PBEsol gives NaLi3S2 (space group Pn-3m, No. 224) a formation energy of -1.22 eV/atom.
AM05 predicts that AuAg2In (space group P-3m1) has a formation energy of 0.02 eV/atom.
PET-MAD-S 1.6 (machine-learned potential) predicts that YGaN2 (space group P-4m2, No. 115) has a formation energy of -1.00 eV/atom.
SevenNet-l3i5 (machine-learned potential) predicts that Ti2NbCN2 (space group I4mm) has a formation energy of -1.26 eV/atom.
MACE-MPA-0 (machine-learned potential) predicts that TaSiC2 (space group P3m1, No. 156) has a formation energy of 0.03 eV/atom.
r²SCAN gives Na2HgS2 (space group I4/mmm, No. 139) (remark: doubtful) a formation energy of -0.91 eV/atom.
r²SCAN predicts that NbSiAs (space group P4/nmm, No. 129) has a formation energy of -0.65 eV/atom.
PET-MAD-S 1.6 (machine-learned potential) predicts that HfNbGe2 (space group P4/mmm, No. 123) has a formation energy of -0.39 eV/atom.
LAK gives GaInBP3 (space group P3m1, No. 156) (remark: doubtful: it includes the strain energy of another functional's geometry) a formation energy of -0.12 eV/atom.
PBEsol gives SrCdSi (space group P-6m2) a formation energy of -0.35 eV/atom.
rev-vdW-DF2 predicts that Nb6InSn (space group Pm-3, No. 200) has a formation energy of -0.02 eV/atom.
rev-vdW-DF2 gives LiPb2Sn (space group Fm-3m) a formation energy of -0.05 eV/atom.
LDA predicts that HfCu2In (space group Fm-3m, No. 225) has a formation energy of -0.24 eV/atom.
LDA predicts that HfMo3N4 (space group P-6m2, No. 187) has a formation energy of -0.95 eV/atom.
rSCAN predicts that Ni3OsAl4 (space group Im-3m) has a formation energy of -0.65 eV/atom.
PET-OMAD-S (machine-learned potential) gives A15 Zr3Au (space group Pm-3n, No. 223) a formation energy of -0.40 eV/atom.